{"formula": "gaseous tris(methylcyclopentadienyl)scandium (Sc(MeCp)3)", "case": "Sc atom (bonded to 15 C), isolated molecule", "xc": "r2SCAN ΔSCF on r2SCAN+rVV10 geometries", "remark": "its lab check passed, but lacked some of these elements; its calibration, in a metal, may not carry over; less sure for a transition metal in a compound", "core-level Sc 2p3/2 binding energy (from the vacuum level, calibrated to one measured line) [eV]": 405.38}